Calculated properties

We ran HSE06 + spin-orbit coupling on electron transport in zinc-blende BAs and found that its S (300 K, doping 1e+18 cm⁻³) is -513 μV/K, its S (300 K, doping 1e+19 cm⁻³) is -316 μV/K, its S (300 K, doping 1e+20 cm⁻³) is -138 μV/K and its S (300 K, doping 1e+21 cm⁻³) is -37 μV/K.

We ran r2SCAN + spin-orbit coupling on electron transport in zinc molybdenum oxide Zn3Mo2O9 (space group P21/m) (remark: The electrons are so heavy that they may hop rather than move in bands, which the calculation assumes) and found that its S (300 K, doping 1e+18 cm⁻³) is -676 μV/K, its S (300 K, doping 1e+19 cm⁻³) is -478 μV/K, its S (300 K, doping 1e+20 cm⁻³) is -283 μV/K and its S (300 K, doping 1e+21 cm⁻³) is -111 μV/K.